Computed values

We ran harmonic transition-state theory on optB88-vdW//rev-vdW-DF2 on the reaction Rh(C2H4)2(Cp)* → Rh(cyclo[CCHCHCHCH])(C2H4)2* + H* on Rh(211) (remark: the same calculation in rev-vdW-DF2 missed its lab check on barriers; the barrier may be far too high, as the path may not begin at the reactant's lowest pose; only an estimate, as no saddle converged) and found that its log10 of the forward rate constant in s⁻¹ at 200 °C is 9.6, its log10 of the forward rate constant in s⁻¹ at 300 °C is 10.3, its log10 of the forward rate constant in s⁻¹ at 400 °C is 10.9, its log10 of the reverse rate constant in s⁻¹ at 300 °C, per site at unit coverages is -2.5 and its log10 of the reactive sticking coefficient at 300 °C is 0.0.

We ran harmonic transition-state theory on rev-vdW-DF2 on the C₂H₆(a) → C₂H₅(a) + H(a) step on the C49-TiSi₂(021) slab terminated by Si (bulk cell with a < c < b) (remark: this method missed its lab check on barriers) and found that its log10 of the forward rate constant in s⁻¹ at 200 °C is -3.0, its log10 of the forward rate constant in s⁻¹ at 300 °C is -0.5, its log10 of the forward rate constant in s⁻¹ at 400 °C is 1.2, its log10 of the reverse rate constant in s⁻¹ at 300 °C, per site at unit coverages is -3.6 and its log10 of the reactive sticking coefficient at 300 °C is -12.6.